Computed values

Cu (Fm-3m), dissolved Co; PBEsol on r2SCAN geometries (remark: the same calculation in r2SCAN missed its lab check on differences between solutes); Q_vac (equilibrium, from the most stable site) 2.26 eV
Ir (iridium) (Fm3̄m), Ru dissolved; PBEsol on r2SCAN geometries (remark: the same calculation in r2SCAN missed its lab check on differences between solutes); Q_vac (equilibrium, from the most stable site) 4.81 eV